Task: estimate the HSE06 result for the (110) surface plane of Zn3Pd2Sr2 (C2/m, No. 12) (11.4 Å thick).
Answer: DOS within ~0.2 eV of EF 0.397 states/eV per atom